{"formula": "the aqueous cleavage of the Ge-Ge bond of GeHF2-GeH3 (a cluster model of germanium) by HF", "case": "3 further explicit waters, etchant at 1 mol/L, associative path", "xc": "ωB97M-V/SMD//B3LYP-D4", "remark": "this method missed its lab check; the vibrations don't confirm a saddle", "ΔEel(TS2, Ge–Ge cleavage) vs. separated reactants [kJ/mol]": 119.2}
{"formula": "F⁻-mediated Si–Si scission of SiH(GeH3)2-SiH3 (a cluster representing SiGe) in aqueous medium", "case": "3 additional explicit water molecules, 1 M etchant, associative mechanism", "xc": "ωB97M-V/SMD//B3LYP-D4", "remark": "this method missed its lab check; no saddle was found, so a constrained structure stands in for it", "ΔEel(TS2, Si–Si cleavage) vs. separated reactants [kJ/mol]": 40.2}
{"formula": "the aqueous cleavage of the Si-C bond of Si(OH)3-CH2SiH3 (a cluster model of SiC or SiCO) by HF with H3O⁺", "case": "3 further explicit waters, etchant at 1 mol/L, its parts already together, dissociative path", "xc": "ωB97M-V/SMD//B3LYP-D4", "remark": "this method missed its lab check; no saddle was found, so a constrained structure stands in for it", "relative electronic energy of TS2 (Si-C scission, separated reactants as zero) [kJ/mol]": 98.5, "electronic energy of the third transition state relative to the separated reactants (Si-F forms and 2 H transfers) [kJ/mol]": 59.0}
{"formula": "wet-chemical oxidation of the Si-H bond in a Si(GeH3)F2-H cluster representing SiGe by aqueous HO2⁻", "case": "3 additional explicit water molecules, 1 M etchant, stepwise oxidation", "xc": "ωB97M-V/SMD//B3LYP-D4", "remark": "this method missed its lab check; probably too high, as this functional overestimates saddles with a long O-O bond", "electronic energy of the second transition state relative to the separated reactants (H-O forms, Si-H breaks, O-O breaks and H transfer) [kJ/mol]": -30.5}
{"formula": "wet-etch step in which aqueous HF2⁻ and NH4⁺ together break the Si-Ge bond of the SiGe model SiH2(GeH3)-GeH3", "case": "1 M pre-complexed etchant, +3 explicit H2O, associative route", "xc": "ωB97M-V/SMD//B3LYP-D4", "remark": "this method missed its lab check; no saddle was found, so a constrained structure stands in for it", "relative electronic energy of TS2 (Si-Ge scission, separated reactants as zero) [kJ/mol]": 40.2, "electronic energy of the third transition state relative to the separated reactants (Si-F forms and H transfer) [kJ/mol]": 40.2}
{"formula": "the aqueous cleavage of the Si-Br bond of Si(SiH3)3-Br (a cluster model of silicon after a halogen's etch) by H3PO4", "case": "3 further explicit waters, etchant at 1 mol/L, associative path", "xc": "ωB97M-V/SMD//B3LYP-D4", "remark": "this method missed its lab check; no saddle was found, so a constrained structure stands in for it", "relative electronic energy of TS2 (Si-Br scission, separated reactants as zero) [kJ/mol]": -7.9}
{"formula": "aqueous-phase splitting of the Ga(OH)2(H2O)-OSn(OH)3 cluster at its Ga-O linkage by H3PO4 (model for IGZO, ITO and other In, Ga, Zn or Sn oxides)", "case": "3 added explicit waters, c(etchant) = 1 mol/L, via initial addition of the new group to the metal", "xc": "ωB97M-V/SMD//B3LYP-D4", "remark": "this method missed its lab check; no saddle was found, so a constrained structure stands in for it; includes the metal's uptake of water; the metal may hold too few waters; forms with a further bridge, which can be much lower, were left out", "relative electronic energy of TS2 (Ga-O scission, separated reactants as zero) [kJ/mol]": -133.7}
{"formula": "aqueous cleavage of the Si-H bond of SiH(SiH3)2-H (a cluster model of silicon) by OH⁻ with N(CH3)4⁺", "case": "1 M pre-complexed etchant, +3 explicit H2O, associative route", "xc": "ωB97M-V/SMD//B3LYP-D4", "remark": "this method missed its lab check; no saddle was found, so a constrained structure stands in for it", "relative electronic energy of TS2 (Si-H scission, separated reactants as zero) [kJ/mol]": 20.2}
{"formula": "aqueous-phase reaction in which the HO2⁻ anion oxidizes the Si-H bond of a Si(SiH3)F2-H cluster used to model silicon", "case": "3 additional explicit water molecules, 1 M etchant, stepwise oxidation", "xc": "ωB97M-V/SMD//B3LYP-D4", "remark": "this method missed its lab check; probably too high, as this functional overestimates saddles with a long O-O bond", "electronic energy of the second transition state relative to the separated reactants (H-O forms, Si-H breaks, O-O breaks and H transfer) [kJ/mol]": -31.5}
{"formula": "attack of aqueous HO2⁻ on the Si model cluster SiH2(SiH3)-SiH3 that splits the Si–Si bond while preserving the anion's O–O linkage", "case": "3 additional explicit water molecules, 1 M etchant, associative mechanism", "xc": "ωB97M-V/SMD//B3LYP-D4", "remark": "this method missed its lab check; no saddle was found, so a constrained structure stands in for it", "ΔEel(TS2, Si–Si cleavage) vs. separated reactants [kJ/mol]": 11.6}
{"formula": "the aqueous cleavage of the Si-O bond of Si(OSiH3)3-OSiH3 (a cluster model of SiO2) by HF2⁻", "case": "3 further explicit waters, etchant at 1 mol/L, associative path", "xc": "ωB97M-V/SMD//B3LYP-D4", "remark": "this method missed its lab check; the vibrations don't confirm a saddle", "ΔE(TS2, H transfer) relative to separated reactants [kJ/mol]": -34.3}
{"formula": "the aqueous cleavage of the Si-Si bond of SiH(OSiH3)2-SiH3 (a cluster model of silicon's native oxide) by F⁻", "case": "3 further explicit waters, etchant at 1 mol/L, associative path", "xc": "ωB97M-V/SMD//B3LYP-D4", "remark": "this method missed its lab check; no saddle was found, so a constrained structure stands in for it", "ΔEel(TS2, Si–Si cleavage) vs. separated reactants [kJ/mol]": -23.0}
{"formula": "OH⁻-induced cleavage in water of the Ge–Si bond in a Ge(OSiH3)2(SiH3)-SiH3 cluster representing SiGe below its native oxide layer", "case": "3 additional explicit water molecules, 1 M etchant, associative mechanism", "xc": "ωB97M-V/SMD//B3LYP-D4", "remark": "this method missed its lab check; no saddle was found, so a constrained structure stands in for it", "relative electronic energy of TS2 (Ge-Si scission, separated reactants as zero) [kJ/mol]": 3.4}
{"formula": "GeH2(OH)-TeGeH3 + Br2 reaction in water (Ge–Te bond oxidation, cluster model of GeTe)", "case": "3 additional explicit water molecules, 1 M etchant, stepwise oxidation", "xc": "ωB97M-V/SMD//B3LYP-D4", "remark": "this method missed its lab check; the vibrations don't confirm a saddle", "electronic energy of the second transition state relative to the separated reactants (Ge-O forms, Ge-Te breaks and Br-Br breaks) [kJ/mol]": -106.2}
{"formula": "the aqueous cleavage of the Si-O bond of SiH3-OH by F⁻", "case": "3 further explicit waters, etchant at 1 mol/L, associative path", "xc": "ωB97M-V/SMD//B3LYP-D4", "remark": "this method missed its lab check; no saddle was found, so a constrained structure stands in for it", "relative electronic energy of transition state 2 (Si-O scission and H transfer, separated reactants as zero) [kJ/mol]": 35.7}
{"formula": "aqueous cleavage of the Si-O bond of SiF3-OSO2OH (a cluster model of SiO2 in sulfuric acid) by acid hydrolysis with H3O⁺", "case": "3 additional explicit water molecules, 1 M etchant, associative mechanism", "xc": "ωB97M-V/SMD//B3LYP-D4", "remark": "this method missed its lab check; no saddle was found, so a constrained structure stands in for it; probably too high, as the hydronium must stay beside the bond", "electronic energy of TS2 (Si–O bond formation) relative to separated reactants [kJ/mol]": -56.2}